Q: What does r²SCAN give for Pd10CdIn (C2/m)?
A: The average nearest-neighbor distance around In (CN = 12) is 2.809 Å and the average nearest-neighbor distance around Cd (CN = 12) is 2.813 Å.